At the transition-state theory on optB88-vdW//r²SCAN+rVV10 level, the reaction Ru(tmm)(CO)3 → Ru(tmm)(CO)2* + CO* (Ru(tmm)(CO)3 = tricarbonyl(trimethylenemethane)ruthenium) at a full inhibitor layer of benzenethiol (bound by PhSH → C6H5S* + ½ H2; 1.9 per nm²), less one molecule per cell, on clean Ru(0001) surface (lateral cell area 1.57 nm², under 10 Pa of gas) (remark: not checked against measurements; an unconfirmed saddle; the inhibitors move aside, over an unknown barrier; the product can fall back, so it assumes a further step that takes 1 s; with estimated vibrations) shows a log10 of the net rate per site in s⁻¹ at 150 °C, ignoring competing reactions of 3.9, a log10 of the net rate per site in s⁻¹ at 250 °C, ignoring competing reactions of 3.3 and a log10 of the net rate per site in s⁻¹ at 350 °C, ignoring competing reactions of 2.8.

At the transition-state theory on r²SCAN+rVV10 level, bis(cyclopentadienyl)ruthenium adsorbed on (101) face of α-cristobalite (SiO₂) bearing 4.9 single silanol groups per square nanometer (supercell area of 1.63 nm²) (remark: not checked against measurements) shows an Arrhenius activation energy E_a,des for desorption of the intact molecule, T = 250 °C of 0.71 eV, a log10(A_des / s⁻¹) for molecular desorption at 250 °C of 16.5, a decadic logarithm of the molecular desorption rate constant in s⁻¹ at 150 °C of 8.1, a decadic logarithm of the molecular desorption rate constant in s⁻¹ at 250 °C of 9.7, a decadic logarithm of the molecular desorption rate constant in s⁻¹ at 350 °C of 10.8 and a decadic logarithm of the molecular desorption rate constant in s⁻¹ at 450 °C of 11.5.

At the rev-vdW-DF2//r²SCAN+rVV10 level, H2O adsorbed on a full inhibitor layer of trimethoxy(propyl)silane (bound by Si(nPr)(OMe)3 + H* → SiC5H13O2* + CH4O; 1.8 per nm²) on O-covered TiN(111) (1 ML O in the sites the next N layer would occupy), 1/3 of the O carrying H (supercell area of 1.62 nm²) (remark: r2SCAN+rVV10 missed its lab check on layers' densities and losses) shows a molecular E_ads, negative for exothermic adsorption of -0.65 eV.

At the r²SCAN+rVV10 level, tetrakis(dimethylamido)hafnium adsorbed on a full inhibitor layer of butanethiol (bound by BuSH → C4H9S* + ½ H2; 6.1 per nm²) on clean W(110) surface (supercell area of 1.48 nm²) shows a closest-contact distance r_min from adsorbate H to inhibitor H of 2.23 Å, a height of the precursor Hf atom above the topmost heavy atom of the undisturbed layer of 4.3 Å and a Bader charge of the adsorbate of 0.01 e.

At the transition-state theory on r²SCAN+rVV10 level, the reaction MoO2Cl2 → MoOCl2* + O* at a full inhibitor layer of butanethiol (bound by BuSH → C4H9S* + ½ H2; 5.0 per nm²), less one molecule per cell, on (110)-oriented Mo with a (2×1) superstructure of O in threefold hollows (one O per two surface Mo atoms) (lateral cell area 1.82 nm², under 10 Pa of gas) (remark: not checked against measurements; from a constrained structure, not a true saddle; the inhibitors move aside, over an unknown barrier; the reference layer relaxed to a lower form; the top may be a constrained point on the way into the layer; with estimated vibrations) shows an Arrhenius activation energy for reaction from the adsorbed state (400 °C) of 0.45 eV, a log10 of the first-order pre-exponential factor for reaction of the adsorbed species in s⁻¹ at 400 °C of 11.8, a lg(k/s⁻¹) for the reaction starting from the adsorbed state, 400 °C of 8.5, a lg(k_rev/s⁻¹), T = 400 °C of 2.0 and a log10 of the site-normalized forward reaction rate in s⁻¹ at 400 °C, treating the reaction as irreversible of 0.1.

According to transition-state theory on rev-vdW-DF2//r²SCAN+rVV10, the reaction O-H* + MoO2Cl2 → O-MoO2Cl* + HCl at a full inhibitor layer of bis(dimethylamino)dimethylsilane (bound by SiMe2(NMe2)2 + H* → SiC4H12N* + C2H7N; 1.7 per nm²) on amorphous HfO2 with 6.7 OH per nm² (1.19 nm² cell, gas at 10 Pa) (remark: not checked against measurements; a structure isn't fully relaxed; from a constrained structure, not a true saddle; one patch of a glass that a learned potential made; with estimated vibrations) has an Arrhenius activation energy for reaction from the adsorbed state (400 °C) of 0.74 eV, a lg(k/s⁻¹) for the reaction starting from the adsorbed state, 400 °C of 7.7, a lg(k_rev/s⁻¹), T = 400 °C of 12.5 and a log10 of the reactive sticking coefficient at 400 °C of -0.6.

According to ωB97M-V//r²SCAN+rVV10, the reaction Si-H* + Hf(NEtMe)4 → Si-NEtMe* + HfH(NEtMe)3 (Hf(NEtMe)4 = tetrakis(ethylmethylamido)hafnium) on H/Si(110) (1 H on each first-layer Si) (supercell area of 1.25 nm²) (remark: r2SCAN+rVV10 missed its lab check on barriers; crowded by its periodic images; from a constrained structure, not a true saddle) has an activation energy E_a referenced to the adsorbed state of 1.33 eV.

At the transition-state theory on optB88-vdW//r²SCAN+rVV10 level, the reaction Ta(NtBu)(NMe2)3 → C10H26N4Ta* + H* (by C-H scission; Ta(NtBu)(NMe2)3 = (tert-butylimido)tris(dimethylamido)tantalum) at a full inhibitor layer of butanethiol (bound by BuSH → C4H9S* + ½ H2; 6.1 per nm²), less one molecule per cell, on bare Cu(111) (1.48 nm² cell, gas at 10 Pa) (remark: not checked against measurements; a surface atom is drawn up, over an unknown barrier; an unconfirmed saddle; its electronic state is in doubt; with estimated vibrations) shows an Arrhenius activation energy for reaction from the adsorbed state (250 °C) of 2.45 eV, a lg(k/s⁻¹) for the reaction starting from the adsorbed state, 250 °C of -12.5 and a log10 of the reactive sticking coefficient at 250 °C of -24.4.

At the r²SCAN+rVV10 level, the reaction Ru(EtCp)2 → C14H17Ru* + H* (by C-H scission, and then H2O leaves to the gas; Ru(EtCp)2 = bis(ethylcyclopentadienyl)ruthenium) at a full inhibitor layer of 3-hexyne (bound by hexyne + H* → C6H11*; 2.8 per nm²), less one molecule per cell, on wurtzite CoO(0001) with 5.7 bridging OH per nm² (a model of cobalt's native oxide) (1.40 nm² cell) shows an atoms-in-molecules (AIM) charge of the reacting Co atom at the transition state of 1.21 e, an atoms-in-molecules (AIM) charge of the reacting O atom at the transition state of -1.24 e, an atoms-in-molecules (AIM) charge of the reacting C atom at the transition state of -0.47 e and an atoms-in-molecules (AIM) charge of the reacting H atom at the transition state of 0.53 e.

According to RPBE//r²SCAN+rVV10, the reaction C4H7O* + H2O → butanal + OH* at a full inhibitor layer of butanal (bound by butanal → C4H7O* + ½ H2; 6.1 per nm²) on clean Co(0001) surface (supercell area of 1.47 nm²) (remark: r2SCAN+rVV10 missed its lab check on layers' densities and losses; a higher saddle may lie on the way) has an E_TS − E(separated reactants) of 2.25 eV and a highest barrier measured from an on-path minimum of 0.86 eV.

At the r²SCAN+rVV10 level, the reaction Ru(dmpd)* + H2 → RuH* + Hdmpd on amorphous Ta₂O₅ at an OH density of 4.7 per nm² on which Ru(dmpd)2 has reacted with a surface O-H* to give O-Ru(dmpd)* and Hdmpd (supercell area of 1.27 nm²) (remark: one patch of a glass that a learned potential made; the precursor's own reaction is doubtful; the reference surface relaxed to a lower form; the slab has a lower form) shows a final-state (FS) bond length of the new Ru–H bond of 1.57 Å.

According to transition-state theory on HSE06-D3(BJ)//r²SCAN+rVV10, the reaction N-H* + Ru(dmpd)2 → N-Ru(dmpd)* + Hdmpd (Ru(dmpd)2 = bis(2,4-dimethylpentadienyl)ruthenium) on amorphous Si3N4 with 4.3 NH2 and 4.3 NH per nm² (1.16 nm² cell, gas at 10 Pa) (remark: r2SCAN+rVV10 missed its lab check on sticking probabilities; an upper limit; its edge-sharing tetrahedra may be unusually reactive; one patch of a glass that a learned potential made; the slab has a lower form) has a log10 of the net rate per site in s⁻¹ at 150 °C, ignoring competing reactions of -5.1 and a log10 of the net rate per site in s⁻¹ at 250 °C, ignoring competing reactions of -4.5.